First-principles data

Q: What does r²SCAN give for gallium on a titanium site at an I2-type (0001) stacking fault in Ti in P63/mmc (remark: this method probably overstates the magnetism)?
A: The nearest-neighbor distance of Ga on the site nearest the fault plane is 2.866 Å, the nearest-neighbor distance of Ga far from the fault is 2.836 Å and the relaxation volume far from the fault is -3.8 Å^3.

Q: What does r²SCAN give for interstitial Ga in amorphous Y2O3 (charge +1, mean over cells' lowest sites) (remark: this method missed its lab check; a learned potential made the glass)?
A: The shortest interatomic distance from Ga is 1.93 Å.

Task: estimate the r²SCAN result for substitutional Ga on the P site at the In-core 90° Shockley partial in InP in F-43m (Burgers vector 1/6⟨112⟩, line along ⟨110⟩, glide plane (111), core structure: glide set, with the double-period reconstruction, one defect per 16.7 Å of line).
Answer: nearest-neighbour distance of Ga in the bulk, charge state -1 2.56 Å, Löwdin charge of Ga in the bulk, charge state -1 -0.45 e and Hirshfeld μ(Ga), bulk site, charge state -1 0.24 μ_B

Q: What does r²SCAN give for interstitial Ga in amorphous Ta2O5 (charge +1, mean over cells' lowest sites) (remark: this method missed its lab check; a learned potential made the glass)?
A: The shortest interatomic distance from Ga is 2.02 Å.